DFT results

When trigonal ordered ZnTe0.25S0.25Se0.5 (P3m1, #156) (-1% biaxial strain in the (0001) plane) is calculated with Stillinger-Weber (force field), the energy relative to the unstrained cell is 2.582 meV/atom and the mean in-plane stress, positive in tension is -1.787 GPa.